AlGaN2 in P4/mmm, +3% uniaxial strain along [100], other dimensions held | r²SCAN | nearest-neighbor distance averaged over all atoms: 2.070 Å | smallest first-neighbour distance of gallium: 2.070 Å | maximum distance from Ga to its first-shell neighbors: 2.099 Å
CoPd3 in P4/mmm, +2% biaxial strain in the (001) plane, other dimensions held | SOGGA | lowest optical-branch frequency at the BZ center (negative for an imaginary mode): 111.8 1/cm
Al2SeTe3Zn in P1, -2.25% uniaxial strain along [001], other dimensions held | r²SCAN | ε_s: 9.4
Au2InSr in R-3m | r²SCAN | formation enthalpy: -0.64 eV per atom
BeCN2 in I-4m2, +1% uniaxial strain along [001] | r²SCAN (remark: without LO-TO splitting) | highest phonon wavenumber at q = 0 (without LO–TO splitting): 2172 1/cm
rock-salt InN in Fm-3m | HSE06 | theoretical E_gap: 1.05 eV [measured: InN (phase not stated): band gap = 0.7 eV (typical value)]
SiSn in P63mc, +2% biaxial strain in the (0001) plane | r²SCAN (remark: without LO-TO splitting) | highest phonon wavenumber at q = 0 (without LO–TO splitting): 347 1/cm
AlBN2 in Cm, +0.75% biaxial strain in the (001) plane | r2SCAN+rVV10 | cell volume per atom: 9.0 Å^3/atom
Cu2InRh in I-4m2 | MACE-MPA-0 (machine-learned potential) | cell volume per atom: 14.8 Å^3/atom
CdMg2O6Zn3 in P3m1, +1.6% biaxial strain in the (10-10) plane | GGA-PBEsol | cell volume per atom: 10.3 Å^3/atom
Lu6O12W in R-3 | r²SCAN | ε_s: 23.7
CsHO in Cmc21, +3% biaxial strain in the (001) plane, other dimensions held | LDA | strain energy per atom: 6.241 meV/atom | mean in-plane normal stress in the tension-positive convention: 1.968 GPa
Mo3NiTa2 in R-3m, on the lattice of Ta2V3Ni | GGA-PBEsol | 300 K lattice-scattering resistivity in the basal plane: 43.61 μΩ·cm | phonon-induced electrical resistivity in the c direction at 300 K: 48.64 μΩ·cm | electron-phonon coupling constant λ: 0.836 | 300 K electron mean free path: 2.194 nm
C2InNb4Te in P-6m2 | r2SCAN-L | cell volume per atom: 16.1 Å^3/atom
O4SiW in I41md | HSE06 | theoretical minimum direct band gap: 1.910 eV
CaNaP in P-62m | GGA-PBEsol (remark: doubtful) | orientationally averaged electronic relative permittivity ε_r,∞: 8.185 | orientationally averaged refractive index in the long-wavelength limit: 2.861